[r2SCAN+U] MnGe2O6 [No. 136]: formation energy = -1.89 eV/atom
[HSE06] As2S9 [No. 155]: theoretical band gap = 3.25 eV